- SiMe3(OMe) adsorbed on amorphous SiO2 with 4.1 OH per nm², undissociated, 0.69 molecules/nm²: HSE06-D3//r2SCAN+rVV10 (remark: the same calculation in r2SCAN+rVV10 missed its lab check; one small patch, and a learned potential made the glass; the surface is metastable, as it has a lower form) adsorption energy (negative if bound) -1.13 eV
- SiMe3(OH) adsorbed on Si(100)-(2×1), with one Cl on each dimer atom, undissociated, 0.85 molecules/nm²: ωB97M-V//r2SCAN+rVV10 (remark: not checked against measurements) adsorption energy (negative if bound) -0.34 eV